First-principles data

Formula	Case	Functional	Remark	C_Q (e²qQ/h) of ⁷¹Ga [MHz]
a-InGaZnO4 at a low density of 4.75 g/cm³	Ga atom (bonded to 4 O; 2.86 Å from the defect) at interstitial H (charge -1; as a hydroxyl; nearest metals Ga at 2.5 Å, Zn at 2.5 Å, Ga at 2.9 Å, Zn at 2.9 Å and Zn at 3.2 Å)	HSE06 on r2SCAN geometries	such values missed their lab check; a learned potential made the glass; metals trap two of the electrons, and in HSE06 such forms are almost never as stable as charge +1; includes a lasting rearrangement of the glass	18.4